| formula | system | functional | remark | result |
|---|---|---|---|---|
| amorphous In-Ga-Zn-O (In:Ga:Zn = 2:1:1) | without defects | LAK ΔSCF on r2SCAN geometries | such values missed their lab check; a learned potential made the glass | change in the mean binding-energy difference O 1s less In 3d (relative to crystalline In2O3, highest of 7 quenched samples) 0.11 eV; 1 × standard deviation of the change in the average binding-energy difference, O 1s minus In 3d, over 7 melt-quenched models 0.04 eV; change in the mean binding-energy difference O 1s less Zn 2p (relative to crystalline ZnO, mean over 7 quenched samples) -0.41 eV; change in the mean binding-energy difference O 1s less Zn 2p (relative to crystalline ZnO, lowest of 7 quenched samples) -0.54 eV; change in the mean binding-energy difference O 1s less Zn 2p (relative to crystalline ZnO, highest of 7 quenched samples) -0.21 eV; 1 × standard deviation of the change in the average binding-energy difference, O 1s minus Zn 2p, over 7 melt-quenched models 0.11 eV |
| amorphous In-Ga-Zn-O (In:Ga:Zn = 1:3:2) | undefected host, quenched structure no. 4 | LAK ΔSCF on r2SCAN geometries | such values missed their lab check; a learned potential made the glass | shift of the mean ΔBE (O 1s − In 3d) from its value in crystalline In2O3 0.44 eV; change in the average O 1s − Ga 2p binding energy difference relative to crystalline β-Ga2O3 -0.06 eV; shift of the mean ΔBE (O 1s − Zn 2p) from its value in crystalline ZnO -0.13 eV |
| amorphous In-Ga-Zn-O (In:Ga:Zn = 1:1:2) | undefected host, quenched structure no. 6 | HSE06 ΔSCF on r2SCAN geometries | such values missed their lab check; a learned potential made the glass | shift of the mean ΔBE (O 1s − In 3d) from its value in crystalline In2O3 0.06 eV; change in the average O 1s − Ga 2p binding energy difference relative to crystalline β-Ga2O3 -0.34 eV; shift of the mean ΔBE (O 1s − Zn 2p) from its value in crystalline ZnO -0.36 eV |
| amorphous In-Ga-Zn-O (In:Ga:Zn = 1:3:6) | undefected host, quenched structure no. 2 | HSE06 ΔSCF on r2SCAN geometries | such values missed their lab check; a learned potential made the glass | shift of the mean ΔBE (O 1s − In 3d) from its value in crystalline In2O3 0.17 eV; change in the average O 1s − Ga 2p binding energy difference relative to crystalline β-Ga2O3 -0.19 eV; shift of the mean ΔBE (O 1s − Zn 2p) from its value in crystalline ZnO -0.20 eV |
| amorphous In-Ga-Zn oxide (In:Ga:Zn = 2:1:2) | defect-free, quenched sample 3 | LAK ΔSCF on r2SCAN geometries | such values missed their lab check; a learned potential made the glass | shift of the mean ΔBE (O 1s − In 3d) from its value in crystalline In2O3 0.05 eV; change in the average O 1s − Ga 2p binding energy difference relative to crystalline β-Ga2O3 -0.26 eV; shift of the mean ΔBE (O 1s − Zn 2p) from its value in crystalline ZnO -0.33 eV |
| amorphous InGaZnO4 of low density (4.75 g/cm³) | defect-free, quenched sample 2 | HSE06 ΔSCF on r2SCAN geometries | such values missed their lab check; a learned potential made the glass | shift of the mean ΔBE (O 1s − In 3d) from its value in crystalline In2O3 0.20 eV; change in the average O 1s − Ga 2p binding energy difference relative to crystalline β-Ga2O3 -0.29 eV; shift of the mean ΔBE (O 1s − Zn 2p) from its value in crystalline ZnO -0.25 eV |
| amorphous In-Zn oxide (In:Zn = 1:3) | defect-free | HSE06 ΔSCF on r2SCAN geometries | such values missed their lab check; a learned potential made the glass | change in the mean binding-energy difference O 1s less In 3d (relative to crystalline In2O3, mean over 4 quenched samples) -0.02 eV; change in the mean binding-energy difference O 1s less In 3d (relative to crystalline In2O3, lowest of 4 quenched samples) -0.04 eV; change in the mean binding-energy difference O 1s less In 3d (relative to crystalline In2O3, highest of 4 quenched samples) 0.01 eV; 1 × standard deviation of the change in the average binding-energy difference, O 1s minus In 3d, over 4 melt-quenched models 0.02 eV; change in the mean binding-energy difference O 1s less Zn 2p (relative to crystalline ZnO, mean over 4 quenched samples) -0.47 eV; change in the mean binding-energy difference O 1s less Zn 2p (relative to crystalline ZnO, lowest of 4 quenched samples) -0.55 eV |
| amorphous In-Ga-Zn oxide (In:Ga:Zn = 3:1:2) | defect-free, quenched sample 7 | r2SCAN ΔSCF | such values missed their lab check; a learned potential made the glass | shift of the mean ΔBE (O 1s − In 3d) from its value in crystalline In2O3 0.00 eV; change in the average O 1s − Ga 2p binding energy difference relative to crystalline β-Ga2O3 -0.44 eV; shift of the mean ΔBE (O 1s − Zn 2p) from its value in crystalline ZnO -0.44 eV |
| amorphous indium gallium oxide with an atomic In:Ga ratio of 3:1 | undefected host, quenched structure no. 3 | LAK ΔSCF on r2SCAN geometries | such values missed their lab check; a learned potential made the glass | shift of the mean ΔBE (O 1s − In 3d) from its value in crystalline In2O3 -0.09 eV; change in the average O 1s − Ga 2p binding energy difference relative to crystalline β-Ga2O3 -0.33 eV |
| amorphous In-Ga-Zn-O (In:Ga:Zn = 1:2:1) | undefected host, quenched structure no. 1 | HSE06 ΔSCF on r2SCAN geometries | such values missed their lab check; a learned potential made the glass | shift of the mean ΔBE (O 1s − In 3d) from its value in crystalline In2O3 0.18 eV; change in the average O 1s − Ga 2p binding energy difference relative to crystalline β-Ga2O3 -0.21 eV; shift of the mean ΔBE (O 1s − Zn 2p) from its value in crystalline ZnO -0.18 eV |
| amorphous indium zinc oxide with an atomic In:Zn ratio of 2:1 | undefected host, quenched structure no. 2 | LAK ΔSCF on r2SCAN geometries | such values missed their lab check; a learned potential made the glass | shift of the mean ΔBE (O 1s − In 3d) from its value in crystalline In2O3 -0.15 eV; shift of the mean ΔBE (O 1s − Zn 2p) from its value in crystalline ZnO -0.48 eV |
| amorphous In-Ga-Zn-O (In:Ga:Zn = 1:1:4) | undefected host, quenched structure no. 1 | r2SCAN ΔSCF | such values missed their lab check; a learned potential made the glass | shift of the mean ΔBE (O 1s − In 3d) from its value in crystalline In2O3 0.14 eV; change in the average O 1s − Ga 2p binding energy difference relative to crystalline β-Ga2O3 -0.17 eV; shift of the mean ΔBE (O 1s − Zn 2p) from its value in crystalline ZnO -0.37 eV |
| amorphous In-Ga-Zn oxide (In:Ga:Zn = 3:2:1) | defect-free, quenched sample 2 | LAK ΔSCF on r2SCAN geometries | such values missed their lab check; a learned potential made the glass | shift of the mean ΔBE (O 1s − In 3d) from its value in crystalline In2O3 0.01 eV; change in the average O 1s − Ga 2p binding energy difference relative to crystalline β-Ga2O3 -0.31 eV; shift of the mean ΔBE (O 1s − Zn 2p) from its value in crystalline ZnO -0.36 eV |
| amorphous In-Ga oxide (In:Ga = 2:1) | defect-free, quenched sample 1 | HSE06 ΔSCF on r2SCAN geometries | such values missed their lab check; a learned potential made the glass | shift of the mean ΔBE (O 1s − In 3d) from its value in crystalline In2O3 0.07 eV; change in the average O 1s − Ga 2p binding energy difference relative to crystalline β-Ga2O3 -0.34 eV |
| amorphous In-Ga oxide (In:Ga = 1:1) | defect-free, quenched sample 3 | r2SCAN ΔSCF | such values missed their lab check; a learned potential made the glass | shift of the mean ΔBE (O 1s − In 3d) from its value in crystalline In2O3 0.01 eV; change in the average O 1s − Ga 2p binding energy difference relative to crystalline β-Ga2O3 -0.18 eV |
| amorphous In-Ga-Zn-O (In:Ga:Zn = 4:1:1) | undefected host, quenched structure no. 4 | HSE06 ΔSCF on r2SCAN geometries | such values missed their lab check; a learned potential made the glass | shift of the mean ΔBE (O 1s − In 3d) from its value in crystalline In2O3 -0.04 eV; change in the average O 1s − Ga 2p binding energy difference relative to crystalline β-Ga2O3 -0.50 eV; shift of the mean ΔBE (O 1s − Zn 2p) from its value in crystalline ZnO -0.49 eV |